* CaGeO3 perovskite (Pnma): PBE+D3 polycrystalline shear modulus G 104 GPa, isotropic Young's modulus 261 GPa, effective isotropic Poisson ratio 0.252, stiffness matrix element C11 299 GPa, stiffness matrix element C12 110 GPa, stiffness matrix element C13 104 GPa [measured: shear modulus 109 GPa (perovskite, isotropic aggregate)]
* orthorhombic Ba₂HgS₅ (Pnma), structure relaxed with r2SCAN+rVV10: r²SCAN0 calculated smallest direct gap 3.54 eV